When Ta2VC3 [I4/mmm] is calculated with r2SCAN, the cell length a is 3.099 Å and the lattice parameter c is 13.22 Å.

When Ge-site B (next to 4 Ge) in trigonal SnGe2 [P3m1] (substituted fraction x = 1/16) is calculated with PBEsol, the cell length a is 4.155 Å, the lattice parameter c is 10.28 Å, the doped-site bond distance d_avg, averaged over the 4 nearest neighbours is 2.196 Å and the lattice volume change on a per-atom basis is -4.028 %.

When N-site O in cubic ZrN (substituted fraction x = 1/27) is calculated with PBEsol, the cell length a is 4.551 Å, the doped-site bond distance d_avg, averaged over the 6 nearest neighbours is 2.341 Å and the lattice volume change on a per-atom basis is 0.005 %.

We ran LDA on Hf-site Nb (4-fold site) in rhombohedral Hf2IrAgSn2 [R3m] (substituted fraction x = 1/8) and found that its cell length a is 4.445 Å, its lattice parameter c is 21.74 Å, its doped-site bond distance d_avg, averaged over the 4 nearest neighbours is 2.696 Å and its lattice volume change on a per-atom basis is -0.335 %.

We ran PBE on CoAg [R-3m] and found that its cell length a is 2.710 Å, its lattice parameter c is 13.73 Å, its crystallographic density Dx is 9.517 g/cm3, its ⟨dNN⟩ is 2.710 Å and its shortest nearest-neighbor distance is 2.710 Å.

When N-site C (next to 3 Al and 1 In) in trigonal Sc2InAl3N6 [P31m] (substituted fraction x = 1/18) is calculated with PBEsol, the cell length a is 5.729 Å, the lattice parameter c is 5.317 Å, the doped-site bond distance d_avg, averaged over the 4 nearest neighbours is 2.085 Å and the lattice volume change on a per-atom basis is 0.853 %.

When monoclinic ordered CdS0.25Se0.75 [Cm] is calculated with PBEsol, the cell length a is 15.72 Å, the unit-cell edge length b is 4.258 Å and the lattice parameter c is 7.370 Å.

When As-site S (site 3 of 4) in monoclinic Ga4AlPAs4 [Cm] (substituted fraction x = 1/12) is calculated with PBE, the cell length a is 7.027 Å, the unit-cell edge length b is 4.047 Å, the lattice parameter c is 16.51 Å, the doped-site bond distance d_avg, averaged over the 4 nearest neighbours is 2.498 Å and the lattice volume change on a per-atom basis is 0.702 %.

We ran PBEsol on delta-MoN [P6_3mc] and found that its cell length a is 5.674 Å and its lattice parameter c is 5.623 Å. In the lab, it shows a = 5.725, c = 5.608 Å (hexagonal, N superlattice).

We ran r2SCAN on O-site N (next to 1 W) in tetragonal WO3 [P-42_1m] (8.33% N substitution) (remark: doubtful) and found that its cell length a is 7.652 Å and its lattice parameter c is 3.868 Å.

When Si substituting for Al (site 4 of 4) in Al4TeSe2S [P3m1] (under +0.75% of biaxial strain in the (0001) plane (on the ordered crystal's own axes), 1 in 16) is calculated with PBE+D3(BJ), the cell length a is 3.799 Å, the lattice parameter c is 16.13 Å, the doped-site bond distance d_avg, averaged over the 4 nearest neighbours is 2.433 Å and the lattice volume change on a per-atom basis is -0.616 %.

We ran r2SCAN on N-site O (next to 1 Al and 3 In) in monoclinic ordered In0.75Al0.25N [Pm] (substituted fraction x = 1/16) and found that its cell length a is 5.587 Å, its unit-cell edge length b is 3.418 Å, its lattice parameter c is 5.979 Å, its doped-site bond distance d_avg, averaged over the 4 nearest neighbours is 2.139 Å and its lattice volume change on a per-atom basis is 0.623 %.

When Si-site Ga in monoclinic GeSi2O6 [C2] (substituted fraction x = 1/8) is calculated with PBEsol, the cell length a is 8.688 Å, the unit-cell edge length b is 4.957 Å, the lattice parameter c is 5.513 Å, the doped-site bond distance d_avg, averaged over the 4 nearest neighbours is 1.824 Å and the lattice volume change on a per-atom basis is 1.694 %.

When Cu substituting for Ni (site 2 of 3) in Fe7CoNi6 [P4/mmm] (8.33% Cu) is calculated with PBEsol, the cell length a is 2.470 Å, the lattice parameter c is 24.80 Å, the doped-site bond distance d_avg, averaged over the 12 nearest neighbours is 2.505 Å and the lattice volume change on a per-atom basis is 0.683 %.

When Lu-site Sb in cubic Cs2LiLuCl6 [Fm-3m] (substituted fraction x = 1/4) is calculated with PBE, the cell length a is 10.57 Å, the doped-site bond distance d_avg, averaged over the 6 nearest neighbours is 2.670 Å and the lattice volume change on a per-atom basis is 0.728 %.

When hexagonal InTe [P6_3/mmc] is calculated with PBE+D3(BJ), the cell length a is 4.314 Å, the lattice parameter c is 17.59 Å, the crystallographic density Dx is 5.680 g/cm3, the ⟨dNN⟩ is 2.825 Å and the average layer spacing d_avg is 8.794 Å. Experimentally, InTe (tetragonal, I4/mcm) has a density of 6.29 g/cm³.